Computed values

Q: What does DFT (r2SCAN) give for a hydrogen substitutional on nitrogen (HN) in c-boron nitride (charge q = 0, with off-site relaxation of H)?
A: The minimum hydrogen–boron separation within the combined coordination environment of H and its starting site is 1.11 Å, the H–B bond-stretching force constant (closest B atom among the neighbours of H and of its original site) is 29.8 eV/Å², the interatomic distance from H to each of its 2nd to 4th nearest B among the neighbours of H and of its original site is 1.97 Å and the k_stretch(H–B) for the 2nd–4th closest B to H among those adjacent to it or to its initial site is 1.1 eV/Å².

Task: estimate the r²SCAN+rVV10//rev-vdW-DF2 result for the fragmentation of adsorbed SiI3CH3 into CH3 and SiI3 adspecies on Si-terminated Mo5Si3(110) (remark: the same calculation in rev-vdW-DF2 missed its lab check; only an estimate, as no saddle converged).
Answer: activation energy (Ea) relative to the adsorbed reactant state 0.67 eV and apparent activation energy relative to the gas-phase reactant -0.21 eV

Q: What does HSE06 ΔSCF on r²SCAN geometries give for the silver-chlorine pair (AgCd–ClTe) in cadmium telluride (CdTe) (charge 0, atom: Ag with 3 Te at 2.71 Å, part of the defect) (remark: such values missed their lab check, which had only other elements)?
A: The Ag 3d binding energy minus that of silver substituting for cadmium in charge state -1 is 0.57 eV.

Q: What does hybrid DFT (HSE06) give for interstitial O near the Si(001)/Si2N2O interface (bonded to 2 Si (charge 0) or 2 Si (charge -2), 0.3 Å into Si from interface 2) (remark: one site in one model; the defect moves or rebonds away from this site)?
A: The total spin magnetisation in charge state -2 is 0.00 μ_B, the shortest bond distance from the O atom, to a neighbouring Si, charge state -2 is 1.619 Å and the IAO-based partial atomic charge on O at total charge -2 is -0.90 e.

Q: What does ωB97M-V/SMD//B3LYP-D4 with 12 explicit outer waters give for the aqueous half-reaction [Ni(NH3)6]³⁺ + e⁻ → [Ni(NH3)6]²⁺ (remark: the method's mean absolute error on like measurements is 0.19 V)?
A: The standard-state reduction potential referenced to SHE is 1.55 V.

Task: estimate the harmonic transition-state theory on optB88-vdW//rev-vdW-DF2 result for the reaction Mo((CH3)3CN)2(N(CH3)2)2* → Mo(CH3C(CH2)(CH3)N)((CH3)3CN)(N(CH3)2)2* + H* on Mo(321) precovered with 3.0 N(CH3)2 per nm² (supercell area of 1.67 nm²) (remark: the same calculation in rev-vdW-DF2 missed its lab check on clean surfaces' barriers; any barrier to entering the layer is left out; may be too fast, as any rise to the separated fragments isn't counted).
Answer: log10(sr) at 300 °C, with sr the reactive sticking coefficient without blocking by the layer -11.4

Q: What does ωB97M-V/SMD//B3LYP-D4 with 12 explicit outer waters give for [Co(CH2N5)2(OH)(H2O)]− in water (tetrahedral, quartet, ligand bound by 2 ring N; ligand, in any protonation state: 5-aminotetrazolate)?
A: The net intrinsic atomic orbital charge of the outer-sphere water molecules is -0.32 e.

Task: estimate the r²SCAN+rVV10 on rev-vdW-DF2 geometries result for an ordered monolayer of the carboxylic acid C12H25NO2 (R-COOH → RCOO* + H*, R = 11-aminoundecyl, H* on a surface anion) on clean rutile SnO2(110) slab (2.33 molecules/nm², 1 per cell) (remark: not checked against measurements; sensitive to the slab's thickness).
Answer: reaction energy per molecule relative to the uncoated surface and gas-phase molecules (negative = favorable) -3.81 eV

Task: estimate the PBEsol on r²SCAN+rVV10 geometries result for a slab model of the tetragonal Hf0.5Zr0.5O2 (110) surface (P42/nmc, free-standing, 6 cation layers) (alternating Hf/Zr planes, coverage of 2 O_ads (peroxo) per 26 Å² per side, indexed to a 3.6 × 3.6 × 5.2 Å cell) (remark: not checked against measurements; it may have no barrier to the lower form; only metastable).
Answer: γ_surf (mean of both faces, relative to the crystal and free O2 at 0 K) 1.67 J m⁻²

Q: What does DD-PBE0 on HSE06 geometries give for the aluminum-sulfur pair (AlSi–SO) in alpha-quartz silicon dioxide (charge +2, spin 1/2, about C1 symmetry, nucleus: Al with 4 O at 1.66 to 1.92 Å and 1 Si at 2.62 Å, part of the defect, 3.57 Å from the atom with the most spin) (remark: the sign means little, as η is near 1)?
A: The aluminum-27 nuclear quadrupole coupling eQV_zz/h is 19.3 MHz.

Q: What does RPBE//rev-vdW-DF2 give for the reaction OH* → H* + O* on Si-terminated Mo3Si(110) precovered with 17.7 Si per nm² (1.35 nm² cell) (remark: not checked against measurements; the surface itself rearranges; the layer rearranges into a lower form than its reference; the search may have missed a lower arrangement of the layer)?
A: The reaction energy at infinite separation of the adsorbed species is -0.59 eV.

Task: estimate the r²SCAN+rVV10 result for the etch step (*N)2(*NH)Si(CH3) + H2O(g) → (*N)2(*NH)Si(OH) + CH4(g) (H2O replacing CH3) on β-Si3N4(0001) with 6.0 NH2 and 6.0 NH per nm² (1.50 nm² cell) (remark: the saddle may be that of another motion; so low a frequency is only rough).
Answer: TS imag. freq. (lower limit) 70 1/cm

Q: What does DFT (r2SCAN) give for the silicon-fluorine pair (Si_Ga–F_i) in gallium(III) nitride (GaN) (charge 0, Cs symmetry, local vibrational mode: the 3rd highest of 10 found about its light atoms) (remark: further local modes may be missing; may lie within the host's longitudinal optical band)?
A: The harmonic vibrational frequency shift on substituting ³⁰Si for the defect's ²⁸Si is -0.9 1/cm.

Q: What does HSE06 on r²SCAN geometries give for an In atom (bonded to 5 O; to 6 O without the defect; 2.16 Å from the defect) at an O vacancy with one H 2.9 Å away (charge -1; as H on metal; the missing O was bonded to 3 In and 1 Zn; the metals nearest to the vacant site are In at 1.9 Å, In at 2.1 Å, Zn at 2.2 Å, In at 2.2 Å and In at 3.6 Å) in amorphous 4:1:1 indium-gallium-zinc oxide (remark: such values missed their lab check, which had only other elements; a learned potential made the glass; it may ionize in a larger cell; metals trap two of the electrons, and in HSE06 such forms are almost never as stable as charge +1; the sign means little, as η is near 1)?
A: The ¹¹⁵In C_Q is 150 MHz.

Q: What does hybrid DFT (HSE06) give for the lanthanum-titanium pair (LaHf–TiHf) in hafnon (hafnium orthosilicate) (charge +1, spin 1, about C1 symmetry, nucleus: O with 1 Si at 1.65 Å and 1 Hf at 2.08 Å, 7.05 Å from the atom with the most spin)?
A: The ¹⁷O A-tensor eigenvalue of smallest magnitude is 15.2 MHz, the oxygen-17 hyperfine interaction tensor eigenvalue with the middle absolute value is 15.7 MHz, the largest-magnitude principal value of the ¹⁷O hyperfine tensor is -118 MHz and the core spin-polarisation contribution to A_iso(¹⁷O) is 37.4 MHz.

Q: What does LAK on r²SCAN geometries give for a Zn atom (bonded to 4 O; 3.64 Å from the defect) at interstitial H (charge -1; as a hydroxyl; nearest metals Zn at 2.4 Å, Zn at 2.6 Å, Zn at 2.6 Å, Zn at 2.6 Å and Zn at 2.7 Å) in amorphous Ga-Zn oxide (Ga:Zn = 1:2) (remark: such values missed their lab check; a learned potential made the glass; metals trap two of the electrons, and in HSE06 such forms are almost never as stable as charge +1; includes a lasting rearrangement of the glass)?
A: The ⁶⁷Zn quadrupolar coupling constant C_Q is 33.1 MHz.

Task: estimate the HSE06 ΔSCF on r²SCAN+rVV10 geometries result for an Al atom (bonded to O and 2 C, and to F of the surface) of intact adsorbed AlMe2(OiPr) on Si(100)-(2×1):F with F–Si–Si–F dimers (adsorbate coverage of 0.85 per nm²) (remark: not checked against measurements; at best metastable, as a reacted form is lower).
Answer: EB(Al 2p3/2) − EB(Al 2p3/2 of gaseous AlMe2(OiPr), site bonded to O and 2 C) 0.90 eV

Q: What does RPBE//rev-vdW-DF2 give for the reaction Si3H8* → SiH3SiH2* + SiH3* on Si-terminated CoSi2(111) precovered with 3.4 (EtCp) per nm² (supercell area of 1.49 nm²) (remark: the layer has a lower arrangement that the search missed; only an estimate, as no saddle converged; the clean surface's cell may differ in width; it binds differently on the clean surface)?
A: The ΔETS relative to the clean surface (gas-phase reference for both) is 2.43 eV.

Q: What does DFT (r2SCAN) give for a Zn atom (bonded to 4 O; 3.81 Å from the defect) at an O vacancy (charge 0; the missing O was bonded to 4 Zn; nearest metals Zn at 1.6 Å, Zn at 1.7 Å, Zn at 1.8 Å, Zn at 1.8 Å and Ga at 3.5 Å) in amorphous 1:1:4 indium-gallium-zinc oxide (remark: not checked against measurements; a learned potential made the glass; with the core hole its sign may differ)?
A: The initial-state Zn 1s binding energy relative to the average for zinc in the defect-free film is 0.00 eV and the ΔEB(Zn 1s, initial state) with respect to the same site in the defect-free cell is -0.06 eV.

Q: What does PW6B95-D3(BJ)//ωB97X-D3(BJ) give for the reactant-side complex (gas-phase protolysis, Rh(OH)Cl2 + H2O → Rh(OH)2Cl + HCl) (spin multiplicity 1) (remark: not checked against measurements; a ground state's spin is unsure)?
A: The enthalpy change from the free reactants at 298 K is -84.8 kJ/mol.

Q: What does ωB97M-V//ωB97X-D3(BJ) give for gas-phase ligand exchange between SiHCl3 and SiH4 to form SiH2Cl2 and SiH3Cl (remark: not checked against measurements)?
A: The ΔH‡ (298 K, singlet path, vs. separated reactants) is 188.8 kJ/mol.

Task: estimate the r²SCAN-D4//ωB97X-D3(BJ) result for gas-phase ligand exchange between TiH2I2 and BH3 to form TiH3I and BH2I (remark: not checked against measurements).
Answer: ΔHr(T = 298 K) 127.7 kJ/mol

Q: What does LC-ωPBE-D3(BJ)/SMD//B3LYP-D4 give for the aqueous oxidation of the Ge-H bond of GeH3-H by H2O2 with F⁻ (3 further explicit waters, etchant at 1 mol/L, its parts already together, one-step oxidation) (remark: this method missed its lab check)?
A: The G_rel of the reactant complex (RC) at 25 °C, with the infinitely separated reactants set to zero is 17.6 kJ/mol, the GTS − G_reactants (separated reactants) for forming Ge-O and H-O, breaking Ge-H and O-O and transferring H, at 25 °C is 186.3 kJ/mol and the G(product complex) − G(separated reactants) at 25 °C is -337.3 kJ/mol.

Q: What does DFT (r2SCAN) give for an O vacancy near the interface of La-doped HfO2/SiO2 on Si(001) (4.8 Å into the amorphous HfO2 from interface 2, the first interface of SiO2 with HfO2, total charge 0, reaction: the O vacancy + H2 → 2 H on its cations) (remark: one path at one site in one model; the reactants have a lower arrangement; not checked against measurements)?
A: The forward activation energy is 0.21 eV and the reaction energy ΔEr (EFS − EIS) is -2.09 eV.